Computed values

At the HSE06 on r2SCAN geometries level, a Ga atom (bonded to 4 O; 3.89 Å from the defect) at an O vacancy (charge 0; the missing O was bonded to 3 In; nearest metals In at 1.9 Å, In at 2.0 Å, In at 2.1 Å, Zn at 2.9 Å and Ga at 3.4 Å) in non-crystalline InGaZnO4 formed by cooling at 3 kelvin per picosecond (remark: such values missed their lab check; a learned potential made the glass) shows a NQCC C_Q for Ga-71 of 22.9 MHz.
According to LAK on r2SCAN geometries, a Ga atom (bonded to 4 O and 1 H; to 5 O without the defect; 1.82 Å from the defect) at an O vacancy holding one H (charge +1; as H on metal; the missing O was bonded to 2 Ga and 1 Zn; nearest metals Ga at 1.7 Å, Ga at 1.9 Å, Zn at 2.0 Å, In at 3.2 Å and Zn at 3.4 Å) in non-crystalline In–Ga–Zn oxide with [In]:[Ga]:[Zn] = 1:1:2 (remark: such values missed their lab check; a learned potential made the glass) has a NQCC C_Q for Ga-71 of 40.9 MHz.
At the r2SCAN level, a Ga atom (bonded to 5 O; 3.93 Å from the defect) at interstitial H (charge +1; as a hydroxyl; nearest metals Zn at 2.3 Å, Zn at 2.3 Å, In at 2.6 Å, Ga at 2.8 Å and In at 3.0 Å) in non-crystalline In–Ga–Zn oxide with [In]:[Ga]:[Zn] = 2:1:1 (remark: such values missed their lab check; a learned potential made the glass) shows a NQCC C_Q for Ga-71 of 11.9 MHz and an electric field gradient asymmetry parameter of 0.13.
According to HSE06 on r2SCAN geometries, a Ga atom (bonded to 4 O; 2.98 Å from the defect) at an O vacancy holding two H (charge +2; as one H on metal and a hydroxyl; the missing O was bonded to 2 Ga and 1 Zn; nearest metals Ga at 1.9 Å, Ga at 2.0 Å, Zn at 2.9 Å, Ga at 3.3 Å and Ga at 3.3 Å) in non-crystalline In–Ga–Zn oxide with [In]:[Ga]:[Zn] = 1:3:2 (remark: such values missed their lab check; a learned potential made the glass) has a NQCC C_Q for Ga-71 of -14.3 MHz.
According to HSE06 on r2SCAN geometries, a Ga atom (bonded to 4 O; 3.83 Å from the defect) at an O vacancy (charge +2; the missing O was bonded to 2 In and 1 Ga; nearest metals Ga at 2.0 Å, In at 2.0 Å, In at 2.9 Å, In at 3.4 Å and Ga at 3.5 Å) in non-crystalline In–Ga–Zn oxide with [In]:[Ga]:[Zn] = 1:2:1 (remark: such values missed their lab check; a learned potential made the glass; includes a lasting rearrangement of the glass) has a NQCC C_Q for Ga-71 of -13.1 MHz.
At the LAK on r2SCAN geometries level, a Ga atom (bonded to 4 O at 1.83 to 1.88 Å) (the 3rd highest in coupling of 3 such) in amorphous Ga-Zn oxide (Ga:Zn = 1:2) (defect-free, quenched sample 2) (remark: such values missed their lab check; a learned potential made the glass) shows a NQCC C_Q for Ga-71 of -10.6 MHz.
At the r2SCAN level, a Ga atom (bonded to 5 O; 3.45 Å from the defect) at an O vacancy (charge +2; the missing O was bonded to 1 In and 2 Ga; nearest metals In at 2.2 Å, Ga at 2.7 Å, Ga at 2.8 Å, In at 3.3 Å and Ga at 3.5 Å) in non-crystalline In–Ga–Zn oxide with [In]:[Ga]:[Zn] = 1:4:1 (remark: such values missed their lab check; a learned potential made the glass) shows a NQCC C_Q for Ga-71 of 15.7 MHz and an electric field gradient asymmetry parameter of 0.40.
According to r2SCAN, a Ga atom (bonded to 4 O; 3.04 Å from the defect) at an O vacancy (charge +2; the missing O was bonded to 2 Ga and 2 Zn; nearest metals Ga at 2.2 Å, Ga at 2.4 Å, Zn at 2.5 Å, Zn at 2.7 Å and Ga at 3.0 Å) in amorphous Ga-Zn oxide (Ga:Zn = 5:1) (remark: such values missed their lab check; a learned potential made the glass; includes a lasting rearrangement of the glass; the sign means little, as η is near 1) has a NQCC C_Q for Ga-71 of 14.6 MHz and an electric field gradient asymmetry parameter of 0.95.